Simulation summary

Crystal, System, Functional, Remark, F absorption energy relative to gas-phase HF − ½ H2 (negative = exothermic) [eV], Energy relative to adsorbed F [eV]
subsurface interstitial F under the Si-terminated C49-TiSi2(021) surface, "axes a < c < b, 1.2 F atoms/nm², most stable site up to 2.37 Å deep", RPBE on rescaled rev-vdW-DF2 geometries, "the same calculation in rev-vdW-DF2 missed its lab check on pure metals; the real surface would probably be partly covered by its own adatoms; a host atom moved far off its site; metastable, as a structure with a displaced host atom lies lower", 2.12, 3.12